cubic zirconium nitride (ZrN) (space group Fm-3m, no. 225), Ta-on-Zr substitution | r2SCAN meta-GGA (remark: not checked against measurements) | solution energy (against bulk Ta and bulk Zr) 1.93 eV
Cl-covered Co(0001) (1.2 Cl atoms per nm² on the terrace), etch step *CoCl + *Cl → CoCl2(g) (the Co is an adatom, and takes Cl from the terrace), 0.84 nm² slab cell | rev-vdW-DF2//r2SCAN+rVV10 (remark: not checked against measurements; a higher saddle may lie on the way) | activation barrier 0.38 eV | reverse barrier (from the adsorbed products) 0.31 eV
a Si vacancy near the interface of SiO2 on Si(001) (model 3), 8.8 Å into the Si from interface 2, at a site bonded to 4 Si | HSE06 hybrid DFT (remark: one site in one model; the defect moves or rebonds away from this site; this method missed its lab check) | isotropic Si-29 hyperfine coupling of the atom with the most spin (charge state -1) -280.2 MHz
Ti(NH3)I4* → Ti(NH2)I4* + H* on N/Ti-terminated TiN(100) | r2SCAN+rVV10//rev-vdW-DF2 (remark: the same calculation in rev-vdW-DF2 missed its lab check) | activation barrier from the adsorbed reactant 1.76 eV
bare Al(111), surface Al atom (bonded to 9 Al, and to P of the adsorbate; 0.2 Å above the adsorbate-free surface's top heavy atom) beside intact adsorbed PH3, coverage 0.91 per nm² | PBEsol ΔSCF on r2SCAN+rVV10 geometries (remark: its lab check passed, but had no case like this) | core-level Al 2p3/2 binding energy (from the Fermi level, calibrated to one measured line) 72.94 eV | core-level Al 2p3/2 binding-energy shift (relative to the substrate's own line) 0.30 eV
CH2 adsorbed on (100)-oriented CoSi with Co/Si termination after predeposition of 15.4 Si atoms/nm², slab cell with a surface area of 1.17 nm² | RPBE//rev-vdW-DF2 (remark: the same calculation in rev-vdW-DF2 missed its lab check on clean surfaces) | formation energy (against CH4(g) and H2(g)) 0.42 eV | change in adsorption energy from the clean surface (positive if weaker) -0.79 eV
heavily doped InGaZnO4 (R3m) in which 3.1×10²¹ scandium atoms per cm³ replace 25% of the indium atoms, crystal with separate Ga and Zn layers, neutral dopants in a periodic supercell, undoped r2SCAN lattice parameters, without SOC | r2SCAN meta-GGA (remark: not checked against measurements) | mean energy of the Sc d level in the conduction band (above the valence band edge) 5.01 eV | bottom of the Sc d level in the conduction band (above the valence band edge) 4.53 eV | top of the Sc d level in the conduction band (above the valence band edge) 5.45 eV | filling of the Sc d level in the conduction band 0.0 % | share on Sc of the Sc d level in the conduction band 68 %
cubic C (space group Fd-3m, no. 227), under (110)[1-10] shear, all other stress components relaxed | RPBE (remark: not checked against measurements; another distortion may set in much earlier) | engineering shear strain at the peak stress 42 %
alpha-cristobalite SiO2 (101) surface, single silanol coverage 4.9 /nm², reaction O-H* + SiMe3(NC4H8) → O-SiMe3* + pyrrolidine (first ligand exchange), in-plane supercell area 1.63 nm² | ωB97M-V//r2SCAN+rVV10 (remark: not checked against measurements) | adsorption energy before reaction (negative if bound) -1.04 eV | reaction energy (from the separated reactants to the separated products) -0.86 eV | reaction energy (from the separated reactants to the separated products, at the best site found) -0.96 eV
otherwise clean Si(001)-2×1 with one As atom occupying the closest equivalent top site that is not bonded to the site, reaction H* + H* → H2(g) (recombinative desorption) at the two atoms of one dimer (Si-H and Si-H), in-plane supercell area 2.36 nm² | r2SCAN+rVV10 (remark: not checked against measurements) | reaction energy (to the separated products) 2.14 eV | reaction energy (to the adsorbed products, before desorption) 2.08 eV | desorption energy of the gaseous product 0.05 eV
overall ALD reaction Mo(CO)6(g) + 6 N2O(g) → Mo(s) + 6 CO2(g) + 6 N2(g) | optB88-vdW//rev-vdW-DF2 (remark: this method missed its lab check, putting depositions too far uphill) | electronic reaction energy -15.98 eV | reaction free energy with each gas at 1 bar (200 °C) -19.23 eV | reaction free energy with each gas at 1 bar (300 °C) -19.86 eV | reaction free energy with each gas at 1 bar (400 °C) -20.50 eV
amorphous indium-gallium oxide (1:2 In:Ga), In atom (bonded to 6 O at 2.07 to 2.23 Å), non-defective cell, melt-quench realization 2 | LAK on r2SCAN geometries (remark: such values missed their lab check, which had only other elements; a learned potential made the glass) | quadrupole coupling C_Q of ¹¹⁵In 138 MHz
gaseous Ru(C6H6)(chd), chd: 1,3-cyclohexadiene | PBE0-D3(BJ) | dipole moment 1.79 D | HOMO energy -5.39 eV | theoretical HOMO-LUMO gap 5.12 eV | zero-point energy 597.6 kJ/mol | standard entropy at 298 K 427 J/(mol K) | harmonic wavenumber of the strongest infrared band 3018 cm-1
aqueous HO2⁻ oxidation of the Si–Ge bond in SiGe below its native oxide (modeled by the cluster Si(OSiH3)(GeH3)2-GeH3), stepwise oxidative pathway, 1 M etchant, 3 added explicit waters | LC-ωPBE-D3(BJ)/SMD//B3LYP-D4 (remark: this method missed its lab check; no saddle was found, so a constrained structure stands in for it; in ωB97M-V/SMD it lies below a neighboring minimum, so is no barrier from that side) | Gibbs energy of the first transition state relative to the separated reactants (Si-O forms, 25 °C) 27.5 kJ/mol
baddeleyite-type HfO2, Mo in an interstitial position, total magnetic moment 0 μB for q = 0 and 1 μB for q = -1, metastable configuration at q = 0 | HSE06 hybrid DFT (remark: a lower electronic state was found; the host also self-traps holes; such energies were too low in their lab check) | vertical emission energy if radiative (hole capture at charge -1) 3.78 eV
gas-phase dissociative ionization e⁻ + InMePh → InPh⁺ + CH3 + 2 e⁻ | B2GP-PLYP-D3(BJ)//ωB97X-D3(BJ) (remark: not checked against measurements) | thermochemical threshold energy at 0 K 8.25 eV
amorphous InGaZnO4, O atom (neighbours Zn at 1.94 Å (which has 4 O), In at 2.14 Å (5 O), In at 2.14 Å (5 O), In at 2.34 Å (7 O)), defect-free, quenched sample 7, 1 eV broadening, energy scale calibrated to ZnO's measured peak | LAK with a full core hole on r2SCAN geometries (remark: not checked against measurements; a learned potential made the glass) | peak cross-section of the O K-edge absorption (1st of 3 peaks) 0.88 Mb | peak cross-section of the O K-edge absorption (2nd of 3 peaks) 0.66 Mb | peak cross-section of the O K-edge absorption (3rd of 3 peaks) 0.81 Mb
clean (010) face of orthorhombic NiSi (Pnma, shortest axis b), surface Ni atom (bonded to 4 Si, and to Cl of the adsorbate; 0.1 Å above the adsorbate-free surface's top heavy atom; one of 2 alike) beside intact adsorbed MoCl5, θ = 0.89 nm⁻² | RPBE ΔSCF on r2SCAN+rVV10 geometries (remark: its lab check passed, but had no case like this; the thin slab distorts; the surface is metastable, as it has a lower form; partly dissociated, with a bond stretched by over 18%; its calibration, in a metal, may not carry over; at best metastable, as a reacted form is lower) | core-level Ni 2p3/2 binding energy (from the Fermi level, calibrated to one measured line) 852.81 eV
SiMe3(NHSiMe3) adsorbed on bare Si(100), with buckled dimers (p(2×2)), adsorbed without dissociation, 0.85/nm² | HSE06-D3//r2SCAN+rVV10 (remark: the same calculation in r2SCAN+rVV10 missed its lab check; at best metastable, as a reacted form is lower in r2SCAN+rVV10) | adsorption energy (negative if bound) -1.38 eV
gaseous C3H6, name: propene | r2SCAN-D4//ωB97X-D3(BJ) | adiabatic ionization energy 9.30 eV
gas-phase reaction [AlMe2Et]2 → 2 AlMe2Et | a collision-limit estimate on ωB97M(2)//PBE0-D3(BJ) (remark: not checked against measurements; at the collision or kT/h limit) | log10 of an upper bound on the high-pressure rate constant in s⁻¹ (200 °C) 13.0
isolated neutral O–V atom pair, lowest state found, impact parameter b = 0, vs. Ecm | scalar-relativistic r2SCAN (remark: not checked against measurements; r2SCAN's free V atom has a configuration that isn't the lowest in CCSD(T)) | distance of closest approach (at 1 eV) 1.186 Å | distance of closest approach (at 3 eV) 1.151 Å | distance of closest approach (at 10 eV) 1.062 Å | distance of closest approach (at 30 eV) 0.918 Å | distance of closest approach (at 100 eV) 0.726 Å
cuprite (Cu2O), pair made of a Cl-on-O substitution and H in an interstitial position, charge-state-specific ground-state geometry | HSEsol (remark: not checked against measurements) | transition level above valence band (0/-1) 1.78 eV | pressure coefficient of the transition level's height above the valence band (0/-1) -60 meV/GPa | pressure coefficient of the transition level's depth below the conduction band (0/-1) 83 meV/GPa
the reaction HN(CH3)2* → N(CH3)2* + H* on Al/Rh-terminated RhAl(110) | harmonic transition-state theory on r2SCAN+rVV10//rev-vdW-DF2 (remark: the same calculation in rev-vdW-DF2 missed its lab check on barriers) | log10 of the forward rate constant in s⁻¹ (200 °C) 4.0 | log10 of the forward rate constant in s⁻¹ (300 °C) 5.6 | log10 of the forward rate constant in s⁻¹ (400 °C) 6.7 | log10 of the backward rate constant in s⁻¹ (300 °C, per site at unit coverages) 4.4 | log10 of the reaction probability per collision from the gas (300 °C) -1.4
3C-SiC (space group F-43m), Ir on Si's site, charge +1, no free-carrier scattering, 1e20 defects/cm³ | r2SCAN + T-matrix and Boltzmann transport (remark: this method missed its lab check on dopants that give free carriers; the defect's scattering is probably a little low) | lattice thermal conductivity at 300 K (free paths limited by boundaries to 20 nm) 30.5 W/(m K) | lattice thermal conductivity at 300 K (free paths limited by boundaries to 100 nm) 67.5 W/(m K) | lattice thermal conductivity at 300 K (free paths limited by boundaries to 1000 nm) 105 W/(m K)
the gas-phase reaction AuMe(PMe3) → AuMe + PMe3 | a collision-limit estimate on CCSD(T)//PBE0-D3(BJ) (remark: not checked against measurements) | log10 of an upper bound on the high-pressure rate constant in s⁻¹ (200 °C) -2.9 | log10 of an upper bound on the high-pressure rate constant in s⁻¹ (300 °C) 0.7 | log10 of an upper bound on the high-pressure rate constant in s⁻¹ (400 °C) 3.2
orthorhombic Ni5Al3 intermetallic (space group Cmmm, no. 65), randomly located aluminum vacancy defects (V_Al), 6.2 defects per 100 lattice sites, i.e. 17% of the Al sublattice | GGA-PBEsol | root-mean-square displacement of the atoms from their lattice sites 0.17 Å | largest principal strain against the perfect crystal at equal volume (in any cell, uncertain by up to 2 points) 1.3 %
gaseous SiH3(NiPr2) | PBE0-D3(BJ) | dipole moment 1.33 D | HOMO energy -6.21 eV | theoretical HOMO-LUMO gap 5.99 eV | zero-point energy 578.1 kJ/mol | standard entropy at 298 K 434 J/(mol K) | harmonic wavenumber of the strongest infrared band 972 cm-1
surface step BH3* + F* → BH2* + HF* on the (111) face of rhodium | r2SCAN+rVV10//rev-vdW-DF2 (remark: not checked against measurements; the slab's lower magnetic state isn't used) | reaction energy (each species adsorbed separately) 0.35 eV
unsupported 6-cation-layer Hf0.5Zr0.5O2 (001) slab cleaved from the tetragonal P42/nmc phase, indices based on a 3.6 × 3.6 × 5.2 Å unit cell, layered Hf/Zr ordering, bare surfaces | one-shot HSE06 on r2SCAN+rVV10 orbitals and geometries (remark: this method missed its lab check; the k-mesh can miss a band edge) | ionisation energy (from the bulk band edge, mean of both faces) 8.93 eV
Al(C2H5)F2(a) → AlF2(a) + C2H5(a), IrAl(110), Al/Ir termination | rev-vdW-DF2 (remark: this method missed its lab check; the saddle has no imaginary mode on a rigid slab; an earlier saddle may be higher) | activation barrier from the adsorbed reactant 0.18 eV | energy of the transition state relative to the gas-phase reactant -1.95 eV
orthorhombic rhodium silicide (Rh2Si) (space group Pnma, no. 62), Rh-rich by 0.2 at.% | PBEsol + dilute-defect thermodynamics (remark: the same calculation in r2SCAN missed its lab check on diffusion in compounds; a lower path may exist) | effective activation energy at 300 °C of diffusion by the Si vacancy, formation plus migration (along c) 3.90 eV | effective activation energy at 300 °C of diffusion by the Rh antisite-vacancy pair, formation plus migration (along c) 3.59 eV | effective activation energy at 300 °C of diffusion by the divacancy, formation plus migration (along c) 3.90 eV